crystal & system & theory & remark & harmonic O–H bond-stretching wavenumber [cm⁻¹] & O–H distance [Å] & Bader charge of H [e] \\
\hline
H at an interstitial site in a-In$_{2}$O$_{3}$ & charge -1, hydroxyl O bonded to In at 2.24, 2.33 and 2.34 Å, next O at 2.04 Å from H & r²SCAN & a learned potential made the glass; this method's wavenumbers just missed their lab check & 3643 & 0.971 & 0.56 \\
H_i in a-In-Sn-Zn-O (In:Sn:Zn = 1:1:1) & charge -1 (hydroxyl), O–Zn bond length 2.05 Å, O–In 2.18 and 2.58 Å, H to next O 1.59 Å & r²SCAN & a learned potential made the glass; this method's wavenumbers just missed their lab check & 3064 & 0.996 & 0.61 \\
interstitial H in amorphous In-Nb-O with an In/Nb atomic ratio of 5/1 & q = -1, hydroxyl site: O coordinated by In (2.13 Å), In (2.17 Å), next O 1.86 Å away from H & r²SCAN & a learned potential made the glass; this method's wavenumbers just missed their lab check & 3485 & 0.975 & 0.58 \\
H_i in a-In-Al-Zn-O (In:Al:Zn = 3:1:2) & +1 charge state, Al–OH–Zn hydroxyl, d(Al–O) = 1.72 Å, d(Zn–O) = 1.89 Å, d(H···O) = 1.42 Å to the next O & r²SCAN & a learned potential made the glass; this method's wavenumbers just missed their lab check & 2175 & 1.048 & 0.65 \\